compound	functional	remark	thermochemical threshold energy at 0 K [eV]
electron-induced heterolysis Co(CO)2(NO)(PH3) → Co(CO)2(PH3)⁺ + NO⁻ in the gas phase	r²SCAN-D4//ωB97X-D3(BJ)	not checked against measurements	9.38
gas-phase dissociative electron attachment e⁻ + ZnMe(NEt2) → ZnMe + NEt2⁻	ωB97M-V//ωB97X-D3(BJ)	not checked against measurements	2.40
F⁻ production by DEA to gas-phase GeF(OH)3 with Ge(OH)3 as the neutral fragment	CCSD(T)//ωB97X-D3(BJ)	not checked against measurements	2.27
electron-impact cracking of NiHCl gas to NiCl⁺ + H + 2e⁻	PBE0-D3(BJ)//ωB97X-D3(BJ)	not checked against measurements	11.46